Calculated properties

* Cs2RbScBi2 (Ibam): r2SCAN+rVV10 bismuth 6s occupation number per atom 1.8, DOS-weighted average of E − E_VBM over occupied Bi 6s states -9.73 eV, bismuth 6p occupation number per atom 4.5, DOS-weighted average of E − E_VBM over occupied Bi 6p states -1.12 eV